Simulation summary

According to RPBE, diffusion of Zn within the plane of the Σ3 (112)/[1-10] symmetric tilt GB of FCC Rh (remark: the same calculation in r2SCAN missed its lab check) has an Arrhenius activation energy for diffusion along [1-10], including any point-defect formation term of 2.20 eV and an Arrhenius activation energy for diffusion along [11-1], including any point-defect formation term of 2.22 eV.
At the GGA-PBEsol level, diffusion of S along the (11-21)[1-100] symmetric tilt GB in hcp Ru (remark: the same calculation in r2SCAN missed its lab check) shows an Arrhenius activation energy for diffusion along [1-100], including any point-defect formation term of 3.15 eV, an Arrhenius activation energy for diffusion along [11-2-6], including any point-defect formation term of 3.28 eV, an activation energy in the easiest direction minus the bulk value of -0.09 eV and an activation energy in the easiest direction minus the bulk value, plus the segregation energy of -1.50 eV.